DFT results

Task: estimate the r²SCAN+rVV10 result for a free-standing (111) film of 5 cation layers cut from cubic (Fm-3m) HfO2 (with 4 H2O taken up on each face per 44 Å² cell) (remark: not checked against measurements; the lowest empty level may be a vacuum state; the film left that phase as it relaxed, and what it became depends on the search; some molecules are loosely bound and turn easily; sensitive to the arrangement of H; the k-mesh can miss a band edge).
Answer: electron affinity (face with the higher vacuum level) 0.59 eV, electron affinity (face with the lower vacuum level) 0.53 eV and calculated band gap (counting any surface states) 4.87 eV

Task: estimate the one-shot HSE06 on r²SCAN+rVV10 orbitals and geometries result for a free-standing (010) film of 3 cation layers cut from brookite (Pbca) TiO2 (indexed on a 9.2 × 5.4 × 5.1 Å cell, bare) (remark: not checked against measurements; one-shot gaps come out too wide in this compound; the k-mesh can miss a band edge).
Answer: electron affinity (mean of both faces) 3.43 eV and calculated band gap (counting any surface states) 5.11 eV

Task: estimate the HSE06 on r²SCAN+rVV10 geometries result for a t-ZrO2 (110) slab in vacuum (P42/nmc, 6 cation layers) (hkl in the 3.6 × 3.6 × 5.2 Å cell setting, 2 H2O/26 Å² adsorbed on each face) (remark: not checked against measurements; sensitive to the arrangement of H; the k-mesh can miss a band edge).
Answer: electron affinity (from the bulk band edge, mean of both faces) 1.12 eV

Q: What does r²SCAN+rVV10 give for a free-standing (110) film of 7 cation layers cut from zinc blende (F-43m) GaN (indexed with a = 4.5 Å, b = 4.5 Å, c = 4.5 Å, no adsorbates) (remark: not checked against measurements; the k-mesh can miss a band edge)?
A: The electron affinity (from the bulk band edge, mean of both faces) is 4.07 eV.

Q: What does r²SCAN+rVV10 give for a free-standing (-101) film of 8 cation layers cut from monoclinic (P21/c) Hf0.5Zr0.5O2 (Hf and Zr in alternate planes, with 2 H2O taken up on each face per 35 Å² cell) (remark: not checked against measurements; sensitive to the arrangement of H; the k-mesh can miss a band edge)?
A: The electron affinity (from the bulk band edge, mean of both faces) is 2.33 eV.